Calculated properties

crystal & symmetry & system & functional & remark & result \\
\hline
Zr2BrCl3I4 & P1 & - & rev-vdW-DF2 & - & calculated energy gap 1.93 eV \\
GaInSn2 & P4/mmm, tetragonal & substitutional Zn impurity at the In site, 1 in 8 & DFT (LDA) & doubtful: it includes the strain energy of another functional's geometry & energy of substitution 1.01 eV \\
Au3Ca4Rh & R-3m, rhombohedral & (10-10) face, 7.2 Å film & DFT-PBEsol & - & γ_surf 0.86 J m-2 \\
Al4FeMn8V3 & Pm-3m, cubic & - & DFT-r2SCAN & doubtful & mean density of states in a window of roughly ±0.4 eV centred on EF 0.462 states/eV per atom; DOS spin polarization near EF 16.00 %; largest on-site spin moment 3.252 Bohr magnetons; excess enthalpy over a mechanical mixture of Fm-3m Mn2FeAl and Fm-3m Mn2VAl -1.753 meV/atom \\